Calculated properties

Calculations on CsMnCl3·2H2O in Pcca with r²SCAN+U yield a per-axis rms displacement of Cs atoms from equilibrium at 298 K of 0.188 Å, a per-axis rms displacement of Mn atoms from equilibrium at 298 K of 0.138 Å, a per-axis rms displacement of O atoms from equilibrium at 298 K of 0.170 Å, a per-axis rms displacement of H atoms from equilibrium at 298 K of 0.214 Å and a per-axis rms displacement of Cl atoms from equilibrium at 298 K of 0.153 Å.

With r²SCAN+U, we obtain for barbosalite (Fe3(PO4)2(OH)2) a per-axis rms displacement of Fe atoms from equilibrium at 298 K of 0.076 Å, a per-axis rms displacement of H atoms from equilibrium at 298 K of 0.150 Å, a per-axis rms displacement of P atoms from equilibrium at 298 K of 0.067 Å and a per-axis rms displacement of O atoms from equilibrium at 298 K of 0.096 Å.

Calculations on orthorhombic dysprosium(III) chloride in Cmcm with r²SCAN+rVV10 yield a per-axis rms displacement of Dy atoms from equilibrium at 298 K of 0.103 Å and a per-axis rms displacement of Cl atoms from equilibrium at 298 K of 0.111 Å.

With r²SCAN+rVV10, we obtain for rhombohedral YInSe2 in R-3m a per-axis rms displacement of Y atoms from equilibrium at 298 K of 0.096 Å, a per-axis rms displacement of In atoms from equilibrium at 298 K of 0.179 Å and a per-axis rms displacement of Se atoms from equilibrium at 298 K of 0.102 Å.